Calculated properties

Within r²SCAN with HSE06 band edges, Cr3Si on AlGaSb2(110) (remark: this method failed a lab check: a barrier's change between two contacts on one III–V crystal; this method failed a lab check: a barrier's change between two nitrides or other such compounds on Si or Ge) is found to have a φ$_{Bn}$ of 0.33 eV and a φ$_{Bp}$ of 0.52 eV.